Simulation summary

Formula; Space group; Case; Method; Remark; Result
diffusion of titanium along a Σ7 (321)[-111] symmetrical tilt grain boundary in face-centered cubic iridium; -; -; DFT-PBEsol; the same calculation in r2SCAN missed its lab check; "activation energy for diffusion along [-111] (including any defect formation energy) 2.88 eV; activation energy for diffusion along [1-45] (including any defect formation energy) 3.03 eV; activation energy in the easiest direction minus the bulk value -1.91 eV; Qgb − Qv + E_seg (minimum over directions, E_seg < 0 for segregation) -1.95 eV"
α-Al2O3; #167; Ta_Al defect, neutral, 2 unpaired electrons, 1e20 defects/cm³; r2SCAN + T-matrix and Boltzmann transport; "this method missed its lab check; leaves out scattering by the defect's spin or reorientation"; "mean phonon-defect scattering rate at 2 THz (mass perturbation only) 4.0 ns⁻¹; mean phonon-defect scattering rate at 3 THz (mass perturbation only) 61 ns⁻¹; mean phonon-defect scattering rate at 4 THz (mass perturbation only) 560 ns⁻¹; mean phonon-defect scattering rate at 6 THz (mass perturbation only) 88 ns⁻¹; mean phonon-defect scattering rate at 8 THz (mass perturbation only) 70 ns⁻¹; mean phonon-defect scattering rate at 12 THz (mass perturbation only) 43 ns⁻¹"
Si-O bond breaking by OH⁻(aq) in SiO2 modeled as a Si(OSiH3)F2-OSiH3 cluster; -; 6 further explicit waters, etchant at 1 mol/L, a second alternative to the lowest path found, associative path; LC-ωPBE-D3(BJ)/SMD//B3LYP-D4; this method missed its lab check; largest free energy barrier at 25 °C measured from the reactants or any preceding minimum 74.3 kJ/mol
MgF2(110); -; reaction Mg(dmae)2* → Mg vacancy + Mg(dmae)2(g) (dmae = 2-dimethylaminoethoxide) at a top Mg atom (originally bonded to 5 F), 1.58 nm² cell; r2SCAN+rVV10; "not checked against measurements; a state may be metastable"; energy cost of releasing the etch product from the surface into the gas phase 6.42 eV